DFT results

monoclinic HfO2, Sr replacing Hf adjacent to Zr replacing Hf, charge -1, spin 1/2, about C1 symmetry, nucleus: Hf with 7 O at 2.04 to 2.21 Å, 3.09 Å from the atom with the most spin; HSE06 (remark: the isotropic part lacks core polarization); isotropic ¹⁷⁷Hf hyperfine coupling a: -6.67 MHz; axial ¹⁷⁷Hf hyperfine coupling b (A∥ = a + 2b): -0.29 MHz
ZrHfO4 in Pc, #7, C replacing O adjacent to Y replacing Zr, polar orthorhombic phase, Hf and Zr in alternate (001) planes, charge 0, spin 1/2, on the O site with 2 Hf and 1 Zr at a mean 2.11 Å, about C1 symmetry, nucleus: Hf with 6 O at 2.05 to 2.24 Å and 1 C at 2.17 Å, 2.17 Å from the atom with the most spin; DD-PBE0 on HSE06 geometries (remark: this charge is never the stable one; the isotropic part lacks core polarization); isotropic ¹⁷⁷Hf hyperfine coupling a: -13.8 MHz; axial ¹⁷⁷Hf hyperfine coupling b (A∥ = a + 2b): -0.60 MHz
hafnon (HfSiO4), B replacing Si adjacent to Y replacing Hf, charge -1, spin 1/2, about Cs symmetry, nucleus: Hf with 8 O at 2.10 to 2.26 Å, 4.19 Å from the atom with the most spin; r2SCAN on HSE06 geometries (remark: the isotropic part lacks core polarization); isotropic ¹⁷⁷Hf hyperfine coupling a: 23.7 MHz; axial ¹⁷⁷Hf hyperfine coupling b (A∥ = a + 2b): 4.63 MHz
monoclinic ZrO2, Hf replacing Zr adjacent to Si replacing Zr, charge -1, spin 1/2, about C1 symmetry, nucleus: Hf with 7 O at 2.04 to 2.26 Å, part of the defect, 3.45 Å from the atom with the most spin; PBEsol on HSE06 geometries (remark: the isotropic part lacks core polarization); isotropic ¹⁷⁷Hf hyperfine coupling a: 15.4 MHz; axial ¹⁷⁷Hf hyperfine coupling b (A∥ = a + 2b): 1.02 MHz
wurtzite AlN in P63mc, #186, Hf replacing Al adjacent to O replacing N, charge +1, spin 1/2, about C1 symmetry, nucleus: Hf with 3 N at 1.99 to 2.10 Å and 1 O at 2.13 Å, part of the defect and with the most spin; HSE06 (remark: hardly checked against measurements for such a metal; the orbital term is left out, and may be large; the isotropic part lacks core polarization); isotropic ¹⁷⁷Hf hyperfine coupling a: 186 MHz; axial ¹⁷⁷Hf hyperfine coupling b (A∥ = a + 2b): 26.6 MHz
alpha-Al2O3 in R-3c, Hf on Al's site next to Y on Al's site, charge 0, spin 1/2, about C3 symmetry, nucleus: Hf with 6 O at 2.04 to 2.14 Å, part of the defect and with the most spin; HSE06 (remark: hardly checked against measurements for such a metal; the orbital term is left out, and may be large; the isotropic part lacks core polarization); isotropic ¹⁷⁷Hf hyperfine coupling a: 33.2 MHz; axial ¹⁷⁷Hf hyperfine coupling b (A∥ = a + 2b): 8.21 MHz